Calculated properties

| crystal | symmetry | case | functional | remark | isotropic part of the ⁷⁵As hyperfine interaction [MHz] | ⁷⁵As anisotropic hyperfine constant b (A∥ = a + 2b) [MHz] |
|---|---|---|---|---|---|---|
| zinc-blende GaAs | F-43m | Sn on Ga's site next to a vacancy of Ga, charge -1, spin 1/2, about C1 symmetry, nucleus: As with 3 Ga at 2.45 to 2.46 Å, with the most spin | DD-PBE0 on HSE06 geometries | probably depends on the cell's size; sensitive to the k-mesh; the isotropic part lacks core polarization | 305 | 122 |
| GaN | - | Li<sub>Ga</sub>-As<sub>N</sub>, charge +1, spin 1/2, about C1 symmetry, nucleus: As with 1 N at 2.01 Å, 1 Li at 2.32 Å and 2 Ga at 2.41 to 2.46 Å, part of the defect and with the most spin | PBEsol on HSE06 geometries | a lower, rearranged state exists; the isotropic part lacks core polarization; in a test radical the isotropic part was over 25% off the all-electron value | 194 | 135 |